Computed values

Task: estimate the r2SCAN+rVV10 result for the (001) surface of C12H6Li2O4 (dilithium naphthalenedicarboxylate) (P2_1/c, monoclinic) (top layer H, then O).
Answer: tensile surface stress τ averaged over in-plane directions 0.0 N/m

Task: estimate the r2SCAN result for the columbite-type magnesium metavanadate(100) surface (top layer O, then V).
Answer: tensile surface stress τ averaged over in-plane directions -2.7 N/m

Task: estimate the r2SCAN result for the (100) surface of monoclinic NiCo2Se4 (C2/m) (ending in half a plane of Ni over 2 Se).
Answer: tensile surface stress τ averaged over in-plane directions 0.8 N/m

Q: What does r2SCAN+rVV10 give for the (10-1) surface of Sb2Te3 (antimony(III) telluride) (C2/m, monoclinic) (top layer Te, then Sb)?
A: The tensile surface stress τ averaged over in-plane directions is 0.1 N/m.

Task: estimate the r2SCAN result for the Pd1 Sn1 Y1(10-10) surface (P-62m, hexagonal) (top layer a half-occupied layer of Pd1 Sn1 Y1, then Sn).
Answer: tensile surface stress τ averaged over in-plane directions 1.3 N/m

Task: estimate the r2SCAN result for the Co4 Pt1(121) surface (I4/m, tetragonal) (top layer Co4 Pt1, then Co4 Pt1).
Answer: tensile surface stress τ averaged over in-plane directions 2.5 N/m

Task: estimate the r2SCAN result for the Cu1 Ga2 Nb1(001) surface (P4/mmm, tetragonal) (top layer a half-occupied layer of Ga, then NbCu).
Answer: tensile surface stress τ averaged over in-plane directions 1.4 N/m

Q: What does r2SCAN give for the Hf1 Ni3(10-11) surface (R-3m, rhombohedral) (top layer a half-occupied layer of Ni, then 2 Ni and Ni)?
A: The tensile surface stress τ averaged over in-plane directions is 2.3 N/m.

Q: What does r2SCAN give for the (0001) surface of FeTi3S6 (P-31c) (ending in half a plane of Ti over 3 S)?
A: The tensile surface stress τ averaged over in-plane directions is -0.2 N/m.

Q: What does r2SCAN+rVV10 give for the Ho5 Sb3(0001) surface (P6_3/mcm, hexagonal) (top layer a half-occupied layer of Ho, then Ho3Sb3)?
A: The tensile surface stress τ averaged over in-plane directions is 1.1 N/m.

Q: What does r2SCAN give for the B1 Y1(100) surface (Pnma, orthorhombic) (top layer Y, then Y and 2 B)?
A: The tensile surface stress τ averaged over in-plane directions is 0.4 N/m.

Task: estimate the r2SCAN result for the (110) surface of NiP (nickel monophosphide) (Cmc2_1, orthorhombic) (top layer Ni, then P).
Answer: tensile surface stress τ averaged over in-plane directions 0.2 N/m

Task: estimate the r2SCAN result for the Al1 Ru2 Sn1(100) surface (Fm-3m, cubic) (top layer a half-occupied layer of Ru, then AlSn).
Answer: tensile surface stress τ averaged over in-plane directions 1.5 N/m

Q: What does r2SCAN give for the LuRh2 Laves phase(100) surface (top layer a half-occupied layer of Rh, then Lu)?
A: The tensile surface stress τ averaged over in-plane directions is 2.0 N/m.

Q: What does r2SCAN give for the Ba3 La1 O9 Pt2(001) surface (C2/c, monoclinic) (top layer a half-occupied layer of BaO, then O)?
A: The tensile surface stress τ averaged over in-plane directions is -1.4 N/m.

Q: What does r2SCAN give for the (100) surface of FeCr2Te4 (C2/m) (ending in half a plane of Cr over 2 Te)?
A: The tensile surface stress τ averaged over in-plane directions is 0.5 N/m.